Computed values

compound  symmetry  case  method  distance between Mg and its nearest neighbor B in the +2 charge state [Å]  distance between Mg and its nearest neighbor N in the +1 charge state [Å]  distance between Mg and its nearest neighbor N in the 0 charge state [Å]
BN  F-43m  interstitial Mg  HSE  1.80  1.77  1.76